* NH₂-terminated α-cristobalite SiO₂(101) at 4.9 NH₂ nm⁻², etch step (*O)3SiF + HF(g) + H2O(g) → (*O)2SiF2 + *OH + H2O(g) (HF breaking the Si-O back bond, with H2O as the proton's relay), computational cell spanning 1.63 nm² in the surface plane: HSE06-D3(BJ)//r2SCAN+rVV10 with a CCSD(T) cluster correction (remark: r2SCAN+rVV10 missed its lab check on barriers; a proton is already shared or passed in the adsorbed state; other bonds change too; the surface is metastable, as it has a lower form) activation energy from the adsorbed state 1.42 eV
* hydroxylated α-Al2O3(0001), with 15.3 bridging OH per nm², reaction O-H* + (O)2MoCl3* → (O)3MoCl2* + HCl (later ligand exchange; following O-H* + MoCl5 → O-MoCl4* + HCl and then O-H* + O-MoCl4* → (O)2MoCl3* + HCl; the grafted Mo is bonded to two O and one OH of the surface), 1.37 nm² cell: RPBE//r2SCAN+rVV10 (remark: r2SCAN+rVV10 missed its lab check on barriers; a higher saddle may lie on the way) E_act 0.60 eV, ΔE‡_rev (adsorbed products) 0.17 eV, ΔE‡_overall, largest rise from any state to a subsequent one, desorption step included 0.60 eV
* otherwise Cl-terminated Ge(001)-(2×1), reaction SiH3Cl(g) → SiH2Cl* + H* (dissociative adsorption) at the two atoms of one dimer (bare Ge and bare Ge), cell cross-section 2.56 nm² parallel to the surface: RPBE//r2SCAN+rVV10 (remark: r2SCAN+rVV10 missed its lab check on barriers) activation energy from the adsorbed state 0.69 eV, ΔETS with reactants at infinite separation as reference 0.70 eV, Ea,rev 1.47 eV
* (0001) surface of β-Si₃N₄ terminated by F (6.0 nm⁻²) and NH (6.0 nm⁻²), etch step (*N)SiF3 + HF(g) + H2O(g) → *NH + H2O(g) + SiF4(g) (HF breaking the last Si-N back bond, with H2O as the proton's relay; once the site has reacted with 2 HF), computational cell spanning 1.50 nm² in the surface plane: RPBE//r2SCAN+rVV10 (remark: r2SCAN+rVV10 missed its lab check on barriers) activation energy from the adsorbed state 1.40 eV, saddle-point energy relative to the separated-reactant asymptote 1.04 eV, ΔE‡_rev (adsorbed products → TS) 2.29 eV